Calculated properties

- cubic AlAs (space group F-43m), under (001)[110] shear, all other stress components relaxed: r2SCAN initial shear modulus 58 GPa